We ran hybrid DFT (HSE06) on a Ge vacancy near the interface of pseudomorphic Si on Si0.75Ge0.25(001) (distance from interface 1 into Si$_{0.75}$Ge$_{0.25}$ = 2.1 Å, 4 bonds to Si) (remark: one site in one model; shallow levels aren't counted; a nearby site is lower; a lower state of another sort isn't counted) and found that its energetically favoured charge state with E$_F$ at the top of the Si$_{0.75}$Ge$_{0.25}$ valence band is 1 e and its q (E$_F$ at Si$_{0.75}$Ge$_{0.25}$ CBM) is -2 e.

When a regular Si-Si bond with added H near the interface of SiO$_2$ on Si$_{0.75}$Ge$_{0.25}$(001) strained to Si (Si$_{0.75}$Ge$_{0.25}$ side of interface 1, d = 1.5 Å) is calculated with DFT (r2SCAN) (remark: one site in one model; shallow levels aren't counted; the passivant doesn't stay bonded at the defect; the defect moves or rebonds away from this site), the energetically favoured charge state with E$_F$ at the top of the Si$_{0.75}$Ge$_{0.25}$ valence band is 0.00 e and the q (E$_F$ at Si$_{0.75}$Ge$_{0.25}$ CBM) is -1 e.

When V_Ge near the interface of HfO$_2$/SiO$_2$ on Si$_{0.75}$Ge$_{0.25}$(001) strained to Si (distance into Si$_{0.75}$Ge$_{0.25}$ from interface 4 of 3.1 Å, interface 4 being the lower (001) face of Si$_{0.75}$Ge$_{0.25}$ against SiO$_2$, neighbours 2 Ge + 2 Si) is calculated with hybrid DFT (HSE06) (remark: one site in one model; shallow levels aren't counted), the energetically favoured charge state with E$_F$ at the top of the Si$_{0.75}$Ge$_{0.25}$ valence band is 1 e and the q (E$_F$ at Si$_{0.75}$Ge$_{0.25}$ CBM) is -2 e.